1. aminated (001) surface of monoclinic HfO2 with 3.8 bridging NH2 and 3.8 bridging OH groups per nm², surface Hf atom (bonded to 5 O and N, and to O of the adsorbate; 1.2 Å below the adsorbate-free surface's top heavy atom) beside intact adsorbed CO2, surface concentration Γ = 0.95 nm⁻²: HSE06 ΔSCF on r²SCAN+rVV10 geometries (remark: its lab check passed, but had no case like this; the surface is metastable, as it has a lower form; its calibration, in a metal, may not carry over; at best metastable, as a reacted form is lower; less sure for a transition metal in a compound) Hf 4f7/2 binding energy (referenced to the vacuum level of the adsorbate-free surface, calibrated to one measured line) 20.85 eV